Calculated properties

F2 on dehydrated amorphous SiO2 with strained, exposed Si and 1.4 free OH/nm² (molecular adsorption, coverage 0.69 nm⁻²) was studied in r²SCAN+rVV10 (remark: one small patch, and a learned potential made the glass; the surface is metastable, as it has a lower form; at best metastable, as a reacted form is lower in r2SCAN+rVV10), where its shortest nonbonded distance from adsorbate F to surface O equals 2.53 Å and its largest change in F-F bond length on adsorption equals 0.010 Å.